First-principles data

## potassium gallium tin oxide (KGaSnO4) in #12, temperature: 300
r2SCAN meta-GGA results
lattice thermal conductivity in its best direction at 300 K by the Boltzmann equation in r2SCAN: 7.17 W/(m K)
mean lattice thermal conductivity with one isotope of each element at 300 K by the Boltzmann equation in r2SCAN: 5.51 W/(m K)
share of the heat-carrying phonons' scattering that is by four-phonon collisions at 300 K by the Boltzmann equation in r2SCAN: 7 %
free path beyond which half of the heat is carried at 300 K by the Boltzmann equation in r2SCAN: 18.9 nm

## CoRh(BO3)2 in #148, temperature: 300, grain: 20
r2SCAN meta-GGA results
lattice thermal conductivity in its best direction at 300 K by the Boltzmann equation in r2SCAN: 64.32 W/(m K)
mean lattice thermal conductivity with one isotope of each element at 300 K by the Boltzmann equation in r2SCAN: 60.10 W/(m K)
share of the heat-carrying phonons' scattering that is by four-phonon collisions at 300 K by the Boltzmann equation in r2SCAN: 2 %
free path beyond which half of the heat is carried at 300 K by the Boltzmann equation in r2SCAN: 163.1 nm

## Cu2ZnSiSe4 in #31
r2SCAN meta-GGA results
lattice thermal conductivity in its best direction at 300 K by the Boltzmann equation in r2SCAN: 5.43 W/(m K)
free path beyond which half of the heat is carried at 300 K by the Boltzmann equation in r2SCAN: 167.5 nm
mean lattice thermal conductivity with one isotope of each element at 300 K by the Boltzmann equation in r2SCAN: 4.95 W/(m K)
share of the heat-carrying phonons' scattering that is by four-phonon collisions at 300 K by the Boltzmann equation in r2SCAN: 12 %

## lanthanum actinium aluminum oxide (LaAcAl2O6) in #225, temperature: 300, grain: 20
r2SCAN meta-GGA results
lattice thermal conductivity in its best direction at 300 K by the Boltzmann equation in r2SCAN: 9.37 W/(m K)
mean lattice thermal conductivity with one isotope of each element at 300 K by the Boltzmann equation in r2SCAN: 9.42 W/(m K)
share of the heat-carrying phonons' scattering that is by four-phonon collisions at 300 K by the Boltzmann equation in r2SCAN: 16 %
free path beyond which half of the heat is carried at 300 K by the Boltzmann equation in r2SCAN: 4.8 nm

## SmAl3(BO3)4 in #155, temperature: 300
r2SCAN meta-GGA results
lattice thermal conductivity in its best direction at 300 K by the Boltzmann equation in r2SCAN: 10.41 W/(m K)
mean lattice thermal conductivity with one isotope of each element at 300 K by the Boltzmann equation in r2SCAN: 10.46 W/(m K)
share of the heat-carrying phonons' scattering that is by four-phonon collisions at 300 K by the Boltzmann equation in r2SCAN: 7 %
free path beyond which half of the heat is carried at 300 K by the Boltzmann equation in r2SCAN: 23.1 nm
lattice thermal conductivity along a at 300 K by the Boltzmann equation in r2SCAN: 10.41 W/(m K)
lattice thermal conductivity along b at 300 K by the Boltzmann equation in r2SCAN: 10.41 W/(m K)

## NaCaVO4 in Cmcm, temperature: 300
r2SCAN meta-GGA results
lattice thermal conductivity in its best direction at 300 K by the Boltzmann equation in r2SCAN: 3.59 W/(m K)
mean lattice thermal conductivity with one isotope of each element at 300 K by the Boltzmann equation in r2SCAN: 2.86 W/(m K)
share of the heat-carrying phonons' scattering that is by four-phonon collisions at 300 K by the Boltzmann equation in r2SCAN: 21 %
free path beyond which half of the heat is carried at 300 K by the Boltzmann equation in r2SCAN: 6.1 nm
lattice thermal conductivity along a at 300 K by the Boltzmann equation in r2SCAN: 2.61 W/(m K)
lattice thermal conductivity along b at 300 K by the Boltzmann equation in r2SCAN: 2.35 W/(m K)

## TiNiGe half-Heusler, temperature: 300
r2SCAN meta-GGA results
lattice thermal conductivity in its best direction at 300 K by the Boltzmann equation in r2SCAN: 26.03 W/(m K)
lattice thermal conductivity in its worst direction at 300 K by the Boltzmann equation in r2SCAN: 26.03 W/(m K)
ratio of the best direction's lattice thermal conductivity to the worst's at 300 K by the Boltzmann equation in r2SCAN: 1.00
mean lattice thermal conductivity with one isotope of each element at 300 K by the Boltzmann equation in r2SCAN: 30.01 W/(m K)
mean width of the phonons, as a share of their frequency, at 300 K by the Boltzmann equation in r2SCAN: 0.3 %
share of the lattice thermal conductivity that is tunnelling between modes at 300 K by the Boltzmann equation in r2SCAN: 0.0 %

## zircon-type NbBO4, temperature: 300
r2SCAN meta-GGA results
lattice thermal conductivity in its best direction at 300 K by the Boltzmann equation in r2SCAN: 45.87 W/(m K)
lattice thermal conductivity in its worst direction at 300 K by the Boltzmann equation in r2SCAN: 34.49 W/(m K)
ratio of the best direction's lattice thermal conductivity to the worst's at 300 K by the Boltzmann equation in r2SCAN: 1.33
mean lattice thermal conductivity with one isotope of each element at 300 K by the Boltzmann equation in r2SCAN: 38.46 W/(m K)
mean width of the phonons, as a share of their frequency, at 300 K by the Boltzmann equation in r2SCAN: 0.7 %
share of the lattice thermal conductivity that is tunnelling between modes at 300 K by the Boltzmann equation in r2SCAN: 1 %

## sodium tantalum oxide (Na5TaO5) in #15, temperature: 300
r2SCAN meta-GGA results
lattice thermal conductivity in its best direction at 300 K by the Boltzmann equation in r2SCAN: 3.73 W/(m K)
mean lattice thermal conductivity with one isotope of each element at 300 K by the Boltzmann equation in r2SCAN: 3.06 W/(m K)
share of the heat-carrying phonons' scattering that is by four-phonon collisions at 300 K by the Boltzmann equation in r2SCAN: 8 %
free path beyond which half of the heat is carried at 300 K by the Boltzmann equation in r2SCAN: 19.5 nm

## γ-Sr2GeSe4, temperature: 300
r2SCAN meta-GGA results
lattice thermal conductivity in its best direction at 300 K by the Boltzmann equation in r2SCAN: 0.52 W/(m K)
lattice thermal conductivity in its worst direction at 300 K by the Boltzmann equation in r2SCAN: 0.46 W/(m K)
ratio of the best direction's lattice thermal conductivity to the worst's at 300 K by the Boltzmann equation in r2SCAN: 1.12
mean lattice thermal conductivity with one isotope of each element at 300 K by the Boltzmann equation in r2SCAN: 0.50 W/(m K)
mean width of the phonons, as a share of their frequency, in r2SCAN at 300 K: 4.5 %
share of the lattice thermal conductivity that is tunnelling between modes in r2SCAN at 300 K: 35 %

## Sm2O2Se in P-3m1, temperature: 300
r2SCAN meta-GGA results
lattice thermal conductivity in its best direction at 300 K by the Boltzmann equation in r2SCAN: 15.33 W/(m K)
mean lattice thermal conductivity with one isotope of each element at 300 K by the Boltzmann equation in r2SCAN: 14.71 W/(m K)
share of the heat-carrying phonons' scattering that is by four-phonon collisions at 300 K by the Boltzmann equation in r2SCAN: 5 %
free path beyond which half of the heat is carried at 300 K by the Boltzmann equation in r2SCAN: 45.7 nm

## LBO (LiB3O5)
r2SCAN meta-GGA results
lattice thermal conductivity in its best direction at 300 K by the Boltzmann equation in r2SCAN: 7.07 W/(m K)
free path beyond which half of the heat is carried at 300 K by the Boltzmann equation in r2SCAN: 28.2 nm
mean lattice thermal conductivity with one isotope of each element at 300 K by the Boltzmann equation in r2SCAN: 5.87 W/(m K)
share of the heat-carrying phonons' scattering that is by four-phonon collisions at 300 K by the Boltzmann equation in r2SCAN: 8 %

## BaSr3Cu8O16 in Cmmm, temperature: 300
r2SCAN meta-GGA results
lattice thermal conductivity in its best direction at 300 K by the Boltzmann equation in r2SCAN: 26.17 W/(m K)
mean lattice thermal conductivity with one isotope of each element at 300 K by the Boltzmann equation in r2SCAN: 10.86 W/(m K)
share of the heat-carrying phonons' scattering that is by four-phonon collisions at 300 K by the Boltzmann equation in r2SCAN: 11 %
free path beyond which half of the heat is carried at 300 K by the Boltzmann equation in r2SCAN: 14.0 nm

## IrTeI in #11, temperature: 300
r2SCAN+rVV10 results
lattice thermal conductivity in its best direction at 300 K by the Boltzmann equation in r2SCAN: 16.77 W/(m K)
mean lattice thermal conductivity with one isotope of each element at 300 K by the Boltzmann equation in r2SCAN: 9.94 W/(m K)
share of the heat-carrying phonons' scattering that is by four-phonon collisions at 300 K by the Boltzmann equation in r2SCAN: 6 %
free path beyond which half of the heat is carried at 300 K by the Boltzmann equation in r2SCAN: 49.1 nm

## lanthanum palladium oxide (La2Pd2O5) in #84
r2SCAN meta-GGA results
lattice thermal conductivity in its best direction at 300 K by the Boltzmann equation in r2SCAN: 10.40 W/(m K)
free path beyond which half of the heat is carried at 300 K by the Boltzmann equation in r2SCAN: 78.3 nm
mean lattice thermal conductivity with one isotope of each element at 300 K by the Boltzmann equation in r2SCAN: 8.55 W/(m K)
share of the heat-carrying phonons' scattering that is by four-phonon collisions at 300 K by the Boltzmann equation in r2SCAN: 4 %

## Dy2OS2 in P21/c, temperature: 300, grain: 5
r2SCAN meta-GGA results
lattice thermal conductivity in its best direction at 300 K by the Boltzmann equation in r2SCAN: 4.31 W/(m K)
mean lattice thermal conductivity with one isotope of each element at 300 K by the Boltzmann equation in r2SCAN: 3.76 W/(m K)
share of the heat-carrying phonons' scattering that is by four-phonon collisions at 300 K by the Boltzmann equation in r2SCAN: 4 %
free path beyond which half of the heat is carried at 300 K by the Boltzmann equation in r2SCAN: 45.0 nm

## BiPO4 in P3221, temperature: 300
r2SCAN meta-GGA results
lattice thermal conductivity in its best direction at 300 K by the Boltzmann equation in r2SCAN: 2.20 W/(m K)
mean lattice thermal conductivity with one isotope of each element at 300 K by the Boltzmann equation in r2SCAN: 1.49 W/(m K)
share of the heat-carrying phonons' scattering that is by four-phonon collisions at 300 K by the Boltzmann equation in r2SCAN: 14 %
free path beyond which half of the heat is carried at 300 K by the Boltzmann equation in r2SCAN: 17.6 nm

## arsenopyrite FeAsS, temperature: 300, grain: 50
r2SCAN meta-GGA results
lattice thermal conductivity in its best direction at 300 K by the Boltzmann equation in r2SCAN: 32.22 W/(m K)
lattice thermal conductivity in its worst direction at 300 K by the Boltzmann equation in r2SCAN: 28.84 W/(m K)
ratio of the best direction's lattice thermal conductivity to the worst's at 300 K by the Boltzmann equation in r2SCAN: 1.12
mean lattice thermal conductivity with one isotope of each element at 300 K by the Boltzmann equation in r2SCAN: 30.74 W/(m K)
mean width of the phonons, as a share of their frequency, at 300 K by the Boltzmann equation in r2SCAN: 0.2 %
free path beyond which half of the heat is carried at 300 K by the Boltzmann equation in r2SCAN: 89.1 nm

## scheelite-type YAsO4, temperature: 300
r2SCAN meta-GGA results
lattice thermal conductivity in its best direction at 300 K by the Boltzmann equation in r2SCAN: 13.04 W/(m K)
mean lattice thermal conductivity with one isotope of each element at 300 K by the Boltzmann equation in r2SCAN: 11.65 W/(m K)
share of the heat-carrying phonons' scattering that is by four-phonon collisions at 300 K by the Boltzmann equation in r2SCAN: 3 %
free path beyond which half of the heat is carried at 300 K by the Boltzmann equation in r2SCAN: 29.4 nm

## potassium sodium aluminum fluoride (K2NaAlF6) in #225, temperature: 300
r2SCAN meta-GGA results
lattice thermal conductivity in its best direction at 300 K by the Boltzmann equation in r2SCAN: 1.94 W/(m K)
mean lattice thermal conductivity with one isotope of each element at 300 K by the Boltzmann equation in r2SCAN: 1.95 W/(m K)
share of the heat-carrying phonons' scattering that is by four-phonon collisions at 300 K by the Boltzmann equation in r2SCAN: 34 %
free path beyond which half of the heat is carried at 300 K by the Boltzmann equation in r2SCAN: 11.6 nm

## barium lanthanum gallium oxide (Ba2LaGaO5) in #40
r2SCAN meta-GGA results
lattice thermal conductivity in its best direction at 300 K by the Boltzmann equation in r2SCAN: 1.37 W/(m K)
free path beyond which half of the heat is carried at 300 K by the Boltzmann equation in r2SCAN: 15.7 nm
mean lattice thermal conductivity with one isotope of each element at 300 K by the Boltzmann equation in r2SCAN: 1.32 W/(m K)
share of the heat-carrying phonons' scattering that is by four-phonon collisions at 300 K by the Boltzmann equation in r2SCAN: 17 %

## spinel ZnRh2O4, temperature: 300
r2SCAN meta-GGA results
lattice thermal conductivity in its best direction at 300 K by the Boltzmann equation in r2SCAN: 52.62 W/(m K)
mean lattice thermal conductivity with one isotope of each element at 300 K by the Boltzmann equation in r2SCAN: 54.86 W/(m K)
share of the heat-carrying phonons' scattering that is by four-phonon collisions at 300 K by the Boltzmann equation in r2SCAN: 6 %
free path beyond which half of the heat is carried at 300 K by the Boltzmann equation in r2SCAN: 178.1 nm

## BaSm2O4 in Pnma, temperature: 300
r2SCAN meta-GGA results
lattice thermal conductivity in its best direction at 300 K by the Boltzmann equation in r2SCAN: 6.18 W/(m K)
mean lattice thermal conductivity with one isotope of each element at 300 K by the Boltzmann equation in r2SCAN: 3.95 W/(m K)
share of the heat-carrying phonons' scattering that is by four-phonon collisions at 300 K by the Boltzmann equation in r2SCAN: 7 %
free path beyond which half of the heat is carried at 300 K by the Boltzmann equation in r2SCAN: 25.2 nm
lattice thermal conductivity along a at 300 K by the Boltzmann equation in r2SCAN: 3.03 W/(m K)
lattice thermal conductivity along b at 300 K by the Boltzmann equation in r2SCAN: 6.18 W/(m K)

## LaGeSbO6 in #149, temperature: 300, grain: 20
r2SCAN meta-GGA results
lattice thermal conductivity in its best direction at 300 K by the Boltzmann equation in r2SCAN: 9.67 W/(m K)
mean lattice thermal conductivity with one isotope of each element at 300 K by the Boltzmann equation in r2SCAN: 8.91 W/(m K)
share of the heat-carrying phonons' scattering that is by four-phonon collisions at 300 K by the Boltzmann equation in r2SCAN: 4 %
free path beyond which half of the heat is carried at 300 K by the Boltzmann equation in r2SCAN: 28.6 nm